Computed values

## gallium phosphide (GaP), Co_Ga center
r2SCAN with HSE06 band edges results
remark: a charge may not be stable; a further charge may be stable; this method missed its lab check
highest stable charge: 2 e

## alpha-arsenic telluride (C2/m, No. 12), Sn_As center, at the 4i position with 6 Te nearest neighbours at 2.87 Å on average
r2SCAN+rVV10 with HSE06 band edges results
remark: this method missed its lab check
highest stable charge: 1 e
lowest stable charge: -1 e

## 2H-molybdenum disulfide (P63/mmc, No. 194), B_S center
DD-RSH-CAM results
highest stable charge: 0.00 e
lowest stable charge: -1 e

## wurtzite BeO (P63mc), P on O's site
r2SCAN with HSE06 band edges results
remark: a further charge may be stable; this method missed its lab check
highest stable charge: 5 e
lowest stable charge: -1 e